{"formula": "CuIn2WO4", "sg": "P1", "xc": "r²SCAN", "density ρ [g/cm3]": 8.34, "ΔE vs. competing phases [meV/atom]": 101, "E_coh [eV atom⁻¹]": 4.98, "N(E_F) [per eV per atom]": 0.24}
{"formula": "tetragonal Mn7Ir4Ga", "sg": "I-4m2", "xc": "r²SCAN", "density ρ [g/cm3]": 12.19, "ΔE vs. competing phases [meV/atom]": -24, "E_coh [eV atom⁻¹]": 4.93, "N(E_F) [per eV per atom]": 0.46}
{"formula": "monoclinic NiHf2O6", "sg": "P2/c", "xc": "r2SCAN+U", "density ρ [g/cm3]": 9.10, "ΔE vs. competing phases [meV/atom]": 158}
{"formula": "orthorhombic BaCdAlF7", "sg": "Cmce", "xc": "r²SCAN", "density ρ [g/cm3]": 5.12, "E_coh [eV atom⁻¹]": 4.88}
{"formula": "LiNbO3-type zinc metastannate", "sg": "R3c", "xc": "r2SCAN+rVV10", "density ρ [g/cm3]": 6.91, "E_coh [eV atom⁻¹]": 4.56}
{"formula": "monoclinic Ni3ZrO5", "sg": "Pc", "xc": "r2SCAN+U", "density ρ [g/cm3]": 6.18, "ΔE vs. competing phases [meV/atom]": 38}
{"formula": "trigonal Be7Sn3Bi2", "sg": "P-3m1", "case": "NSP calculation", "xc": "r2SCAN+rVV10", "density ρ [g/cm3]": 6.00, "E_coh [eV atom⁻¹]": 3.38, "N(E_F) [per eV per atom]": 0.293}
{"formula": "IrGe", "sg": "Pnma", "xc": "r²SCAN", "density ρ [g/cm3]": 14.07, "ΔE vs. competing phases [meV/atom]": -15, "E_coh [eV atom⁻¹]": 5.84, "N(E_F) [per eV per atom]": 0.52}
{"formula": "tetragonal NiIr", "sg": "P4/mmm", "xc": "r²SCAN", "density ρ [g/cm3]": 16.72, "ΔE vs. competing phases [meV/atom]": 71, "E_coh [eV atom⁻¹]": 5.84, "N(E_F) [per eV per atom]": 0.86}
{"formula": "rhombohedral silver indium sulfide (AgInS2)", "sg": "R-3m", "xc": "r²SCAN", "density ρ [g/cm3]": 5.97, "ΔE vs. competing phases [meV/atom]": 44, "E_coh [eV atom⁻¹]": 3.33, "experimental value": "AgInS2 (chalcopyrite, I-42d): density = 4.97 g/cm³"}
{"formula": "cubic SrPdSi", "sg": "P213", "xc": "r²SCAN", "density ρ [g/cm3]": 5.31, "ΔE vs. competing phases [meV/atom]": -59, "E_coh [eV atom⁻¹]": 4.33, "N(E_F) [per eV per atom]": 0.20}
{"formula": "tetragonal CoScVS4", "sg": "P4122", "xc": "r2SCAN+rVV10", "density ρ [g/cm3]": 3.68, "ΔE vs. competing phases [meV/atom]": 193, "E_coh [eV atom⁻¹]": 4.98, "N(E_F) [per eV per atom]": 0.33}
{"formula": "BaZrSnO5", "sg": "P4/nmm", "xc": "r²SCAN", "density ρ [g/cm3]": 3.42, "ΔE vs. competing phases [meV/atom]": 349, "E_coh [eV atom⁻¹]": 5.76}
{"formula": "rhombohedral Be4P2S", "sg": "R-3m", "xc": "r2SCAN+rVV10", "density ρ [g/cm3]": 2.19, "ΔE vs. competing phases [meV/atom]": 289, "E_coh [eV atom⁻¹]": 3.97, "N(E_F) [per eV per atom]": 0.17}
{"formula": "triclinic Y3GaO6", "sg": "P-1", "xc": "r2SCAN+U", "density ρ [g/cm3]": 5.47}
{"formula": "monoclinic Ti2TaC", "sg": "C2/m", "xc": "r²SCAN", "density ρ [g/cm3]": 8.22, "ΔE vs. competing phases [meV/atom]": 48, "E_coh [eV atom⁻¹]": 6.75, "N(E_F) [per eV per atom]": 0.83}
{"formula": "orthorhombic SrLa2CoO6", "sg": "Pna21", "xc": "r2SCAN+U", "density ρ [g/cm3]": 5.41, "ΔE vs. competing phases [meV/atom]": 30}
{"formula": "tetragonal ordered Mg0.5Cd0.5Te", "sg": "P-421m", "xc": "r2SCAN+rVV10", "density ρ [g/cm3]": 5.83, "E_coh [eV atom⁻¹]": 2.73}
{"formula": "triclinic Ag2AlBO4", "sg": "P-1", "xc": "r²SCAN", "density ρ [g/cm3]": 5.74, "ΔE vs. competing phases [meV/atom]": 78, "E_coh [eV atom⁻¹]": 5.22}
{"formula": "MnScN2", "sg": "P21/c", "xc": "r²SCAN", "density ρ [g/cm3]": 5.09, "E_coh [eV atom⁻¹]": 5.57}
{"formula": "orthorhombic MgNiAl5", "sg": "Cmc21", "xc": "r²SCAN", "density ρ [g/cm3]": 3.33, "ΔE vs. competing phases [meV/atom]": 117, "E_coh [eV atom⁻¹]": 3.60, "N(E_F) [per eV per atom]": 0.36}
{"formula": "Ni4Pd5", "sg": "I4/mmm", "xc": "r²SCAN", "density ρ [g/cm3]": 10.74, "ΔE vs. competing phases [meV/atom]": 50, "E_coh [eV atom⁻¹]": 4.31, "N(E_F) [per eV per atom]": 1.21}
{"formula": "trigonal RhZn3Sb3", "sg": "P-31m", "xc": "r2SCAN+rVV10", "density ρ [g/cm3]": 7.43, "ΔE vs. competing phases [meV/atom]": 307, "E_coh [eV atom⁻¹]": 2.71, "N(E_F) [per eV per atom]": 0.43}
{"formula": "monoclinic Fe6H", "sg": "C2/m", "xc": "r²SCAN", "density ρ [g/cm3]": 7.70, "ΔE vs. competing phases [meV/atom]": 9, "E_coh [eV atom⁻¹]": 4.32, "N(E_F) [per eV per atom]": 0.58}
{"formula": "orthorhombic Sr3Nb2CS4", "sg": "Cmmm", "xc": "r²SCAN", "density ρ [g/cm3]": 3.91, "ΔE vs. competing phases [meV/atom]": 479, "E_coh [eV atom⁻¹]": 5.15, "N(E_F) [per eV per atom]": 0.28}
{"formula": "trigonal Mg3Rh2Sb4", "sg": "P3m1", "xc": "r2SCAN+rVV10", "density ρ [g/cm3]": 6.44, "ΔE vs. competing phases [meV/atom]": 79}
{"formula": "monoclinic YAuF6", "sg": "C2/m", "xc": "r2SCAN+rVV10", "density ρ [g/cm3]": 6.13, "ΔE vs. competing phases [meV/atom]": 4, "E_coh [eV atom⁻¹]": 4.54}
{"formula": "tetragonal LiMnAs", "sg": "P4/nmm", "xc": "r2SCAN+rVV10", "density ρ [g/cm3]": 4.43, "E_coh [eV atom⁻¹]": 3.41, "experimental value": "density = 4.02 g/cm³ (LiMnP type, measured density)"}
{"formula": "orthorhombic GaTaO2", "sg": "Cmcm", "xc": "r²SCAN", "density ρ [g/cm3]": 7.85, "ΔE vs. competing phases [meV/atom]": 45, "E_coh [eV atom⁻¹]": 6.28, "N(E_F) [per eV per atom]": 0.08}
{"formula": "CrVTe4", "sg": "P2/m", "xc": "r2SCAN+rVV10", "density ρ [g/cm3]": 6.54, "ΔE vs. competing phases [meV/atom]": 69, "E_coh [eV atom⁻¹]": 3.51, "N(E_F) [per eV per atom]": 0.51}
{"formula": "tetragonal LaCoC", "sg": "P42/mmc", "xc": "r²SCAN", "density ρ [g/cm3]": 6.61, "ΔE vs. competing phases [meV/atom]": 24, "E_coh [eV atom⁻¹]": 5.63, "N(E_F) [per eV per atom]": 0.27}
{"formula": "orthorhombic copper indium telluride (CuInTe2)", "sg": "Pmc21", "xc": "r2SCAN+rVV10", "density ρ [g/cm3]": 6.04, "E_coh [eV atom⁻¹]": 3.27, "experimental value": "CuInTe2 (I-42d): cohesive energy = 2.78 eV per atom (mass spectrometry); CuInTe2 (chalcopyrite, I-42d): density = 6.1 g/cm³"}